Relaxed structures from a DFT study of F on O's site next to F on O's site in MgO (Fm-3m)

They can include metastable forms, forms that only their symmetry keeps from distorting, and reference structures, such as a clean host or a free molecule. Many lattices were held, and may come from another functional. Learned potentials proposed many of the starting structures, and made any amorphous part.

A supercell with the defect (2 F, 80 Mg and 78 O atoms, charge +1, net moment 1 μB), relaxed in HSE06:
160
Lattice="4.2038 8.4076 -8.4076 8.4076 8.4076 4.2038 8.4076 -8.4076 4.2038" pbc="T T T"
O 6.3 6.308 -6.323
Mg 8.421 6.305 -6.298
Mg 4.201 6.303 -6.234
Mg 6.306 8.41 -6.234
Mg 12.52 0.093 -4.205
O 8.407 2.103 -4.207
Mg 10.491 2.124 -4.206
Mg 4.202 4.197 -4.199
O 6.303 4.205 -4.206
Mg 8.406 4.206 -4.206
O 10.509 4.206 -4.208
Mg 12.604 4.224 -4.205
O 4.204 6.307 -4.197
Mg 6.311 6.298 -4.186
O 8.405 6.307 -4.207
Mg 10.51 6.307 -4.203
O 6.301 8.404 -4.197
Mg 8.41 8.405 -4.198
O 10.505 8.403 -4.205
O 8.396 10.5 -4.208
Mg 10.49 10.489 -4.203
O 12.608 10.479 -4.204
Mg 12.587 12.481 -4.204
O 10.488 12.589 -4.205
F 12.409 14.509 -4.201
O 8.409 -0.002 -2.107
Mg 10.496 -0.001 -2.096
O 12.615 -0.004 -2.12
O 2.105 2.099 -2.09
Mg 4.213 2.11 -2.102
O 6.31 2.102 -2.102
Mg 8.409 2.105 -2.105
O 10.513 2.1 -2.111
Mg 12.612 2.118 -2.094
O 14.714 2.098 -2.115
O 4.205 4.208 -2.103
Mg 6.309 4.206 -2.103
O 8.41 4.205 -2.105
Mg 10.508 4.206 -2.104
O 12.612 4.207 -2.103
Mg 14.712 4.221 -2.092
O 16.812 4.208 -2.102
O 6.307 6.307 -2.101
Mg 8.409 6.305 -2.106
O 10.51 6.305 -2.104
Mg 12.612 6.308 -2.105
O 14.709 6.309 -2.101
O 8.406 8.408 -2.104
Mg 10.51 8.405 -2.105
O 12.611 8.404 -2.101
Mg 14.711 8.406 -2.102
O 16.814 8.406 -2.1
Mg 8.404 10.508 -2.102
O 10.508 10.506 -2.102
Mg 12.609 10.491 -2.092
O 14.71 10.507 -2.102
Mg 10.5 12.603 -2.102
O 12.608 12.614 -2.114
Mg 14.712 12.595 -2.092
Mg 6.322 -2.11 0.001
O 8.411 -2.104 -0.003
Mg 10.502 -2.103 0.004
Mg 4.331 0.027 0
O 6.336 0.004 -0.001
Mg 8.415 0 -0.001
O 10.511 -0.002 -0.004
Mg 12.603 0.007 0.018
F 2.305 0.206 -0.001
O 4.226 2.125 0
Mg 6.327 2.122 -0.002
O 8.415 2.105 -0.003
Mg 10.511 2.102 -0.003
O 12.611 2.102 -0.001
Mg 14.708 2.106 0.008
Mg 2.129 2.231 0
Mg 4.223 4.225 -0.001
O 6.317 4.214 0.003
Mg 8.413 4.2 -0.008
O 10.51 4.204 0
Mg 12.609 4.205 0.001
O 14.706 4.201 0.001
Mg 16.795 4.184 0
Mg 6.304 6.309 -0.008
O 8.413 6.309 -0.008
Mg 10.519 6.298 -0.018
O 12.609 6.308 0.003
Mg 14.705 6.306 0
O 16.786 6.301 -0.001
Mg 18.791 6.278 -0.001
Mg 8.402 8.416 -0.02
O 10.509 8.407 -0.007
Mg 12.619 8.408 -0.005
O 14.709 8.41 0.002
Mg 16.799 8.416 -0.002
O 18.911 8.388 -0.002
Mg 10.51 10.517 -0.006
O 12.609 10.509 0.002
Mg 14.713 10.51 0.001
O 10.511 12.613 -0.003
Mg 8.409 6.304 2.028
Mg 10.512 8.41 2.031
Mg 6.307 -4.202 2.1
O 8.412 -4.201 2.101
Mg 10.514 -4.186 2.09
O 6.307 -2.1 2.099
Mg 8.409 -2.1 2.102
O 10.511 -2.098 2.099
Mg 12.612 -2.098 2.105
O 4.197 0.001 2.088
Mg 6.321 -0.001 2.112
O 8.411 -0.003 2.101
Mg 10.509 -0.002 2.103
O 12.612 0.001 2.104
Mg 14.712 0.001 2.104
Mg 4.208 2.108 2.1
O 6.31 2.098 2.101
Mg 8.41 2.085 2.091
O 10.509 2.099 2.102
Mg 12.612 2.1 2.104
O 14.712 2.101 2.104
Mg 6.301 4.198 2.102
O 8.409 4.208 2.114
Mg 10.511 4.188 2.092
O 12.607 4.206 2.11
Mg 14.712 4.201 2.103
O 16.811 4.203 2.102
O 6.313 6.305 2.115
O 10.507 6.309 2.119
Mg 12.625 6.307 2.095
O 14.711 6.309 2.106
Mg 16.801 6.303 2.111
O 18.921 6.303 2.087
O 8.413 8.404 2.118
O 12.607 8.411 2.116
Mg 14.726 8.411 2.092
O 8.428 -6.297 4.203
O 10.515 -4.172 4.204
O 8.405 -2.098 4.202
Mg 10.508 -2.091 4.201
O 12.617 -2.097 4.205
Mg 8.408 -0.009 4.205
O 10.511 -0.003 4.204
Mg 12.612 0 4.202
O 14.716 -0.001 4.205
Mg 10.517 2.081 4.204
O 12.612 2.1 4.206
Mg 14.716 2.1 4.204
O 16.818 2.102 4.205
O 10.49 4.194 4.205
Mg 12.63 4.183 4.205
O 14.714 4.203 4.205
Mg 16.817 4.203 4.202
Mg 10.601 6.211 4.206
O 12.618 6.325 4.204
Mg 12.597 -2.101 6.295
Mg 14.7 0 6.296
Mg 12.61 2.101 6.306
O 14.716 2.1 6.311
Mg 16.817 2.118 6.296
O 12.608 4.206 6.299
